compound & symmetry & case & method & remark & result \\
\hline
(001) tetragonal gamma-LiAlO$_{2}$ surface & - & 9.4 Å film & LAK & doubtful: it includes the strain energy of another functional's geometry & surface energy per unit area 1.9 J m-2 \\
(0001) lonsdaleite-type Sn surface & - & 3.8 Å film, hydrogen-capped & LDA & - & IP 5.0 eV \\
(110) TiSnSe$_{4}$ surface & Imma, no. 74 & 5.2 Å film & PBEsol & - & surface energy per unit area 0.3 J m-2 \\
GeBi$_{2}$Te$_{4}$ & R3m, no. 160 & nanosheet, 2 layers & r2SCAN+rVV10 & doubtful & EA 4.2 eV \\